Simulation summary

Compound	Space group	Case	Functional	Remark	Density of states within about 0.4 eV of the Fermi level [states/eV per atom]
Mo4W3HfN8	#6	substitutional C on the N site (CN) (site 5 of 8), 12.5% C	SCAN	-	0.354
AlAuCaSr	#38	neutral Ca self-interstitial (Ca(i)), 24-atom cell	DFT (LDA)	-	0.631
InPd9Mg2	#123	substitutional Al on the In site (AlIn), 1 in 4	DFT-PBEsol	-	0.835
IrV6Ge	#200	-	rev-vdW-DF2	-	1.038
AlAuV4C2	#187	-	DFT-PBEsol	-	0.550
Rh3S8	#148	-	DFT-r2SCAN	-	0.337
fcc Ir	-	substitutional Hf impurity (HfIr), 1 in 27	HSE03	-	0.707
PdMoHf2	#225	-	vdW-DF2	-	0.522
NiPdSr2As4	#6	substitutional Ag on the Pd site (AgPd), 1 in 4	MS-PBEl	doubtful: the average over energy may be far from the value at the Fermi level itself, and can even change the other way	0.400
BiPt2Se3	#166	-	OFR2	-	0.447
GaCuNiLa	#160	substitutional Au on the Ni site (AuNi), 1 in 8	DFT-r2SCAN	-	0.682
WNb4HfC4	#2	-	r²SCAN+SOC	-	0.398